Calculated properties

Crystal, Case, Method, Remark, "Eem^vert (e⁻ capture, initial q = +1) [eV]"
monoclinic hafnium dioxide, "Ti_Hf center, M_tot = 1 μ_B at q = +1, M_tot = 0 μ_B at q = 0", DD-r2SCAN, such values missed their lab check, 4.37